NiBi2O6 (nickel bismuth oxide) (No. 136), (001) surface, film thickness 14.7 Å | DFT (PBEsol) | net magnetic moment: 0.07 μB/atom
Mn2Rh3Ge (manganese rhodium germanide) (No. 164) | hybrid DFT (HSE06) | net magnetic moment: 1.57 μB/atom
Co-Ir-Cu-Al compound Co2IrCu2Al3 (No. 25) | MGGAC | net magnetic moment: 0.25 μB/atom
Ru-Cu compound RuCu, film with its surfaces parallel to the (11-20) planes, about 8 Å thick, with cobalt in place of the outermost ruthenium | BEEF-vdW | net magnetic moment: 0.41 μB/atom
Ti2NiZn5 (I4/mmm), (100) surface, 7.7 Å film | hybrid DFT (HSE06) (remark: doubtful) | net magnetic moment: 0.34 μB/atom
Fe2Co2Al7 (C2/m), (100) surface, 8.9 Å film | MVS | net magnetic moment: 0.62 μB/atom
Ca3Zn5Ru2O12 (calcium zinc ruthenium oxide) (No. 155) | optB88-vdW | net magnetic moment: 0.18 μB/atom
FeNaCs2Cl6 double perovskite (No. 225) | hybrid DFT (HSE06) | net magnetic moment: 0.50 μB/atom
NiPO4 (No. 109) | SCAN0 | net magnetic moment: 0.17 μB/atom
ordered Hf0.8Zr0.2Co (No. 123) | r2SCAN+rVV10 | net magnetic moment: 0.48 μB/atom
FeNiGe4 (iron nickel germanide) (No. 65) | optB88-vdW | net magnetic moment: 0.14 μB/atom
PbCuF4 (lead copper fluoride) (No. 12), (010) surface, film thickness 5.7 Å | LDA+U | net magnetic moment: 0.17 μB/atom